HSE gives a copper-on-boron substitution in c-BN (ground-state structure at each charge state q) (remark: not checked against measurements) a V_rel (q = 0) of 8.7 Å³, a lower bound over defect orientations of the formation energy change per unit tensile biaxial strain in the (001) plane, defect charge 0 of -389 meV/%, a (dE_f/dε_∥)_max over orientations, (001) biaxial strain, tension positive, q = 0 of -318 meV/%, a strain derivative of the defect formation energy for uniaxial stress along [110] (tensile strain positive), charge state 0, minimum over defect orientations of -254 meV/% and a dE_f/dε for uniaxial stress ∥ [110] (ε > 0 in tension, q = 0, max. over orientations) of -139 meV/%.